Simulation summary

r²SCAN predicts that Br at a vacancy trap on the Si sublattice of Ni₃Si [Pm3̄m] (Br coordinated by 12 Ni) has a closest Br-Ni contact of 2.54 Å and an off-centre distance of bromine from the closest ideal silicon site (vacated) of 0.00 Å.